rev-vdW-DF2 gives the reaction H2* + Br* → HBr* + H* on Sc/Si-terminated ScSi(010) (axes c < a < b) (remark: this method missed its lab check; probably too high; no saddle, and the path may rise further) an energy of the proposed path's top above the separately adsorbed reactants of 2.14 eV.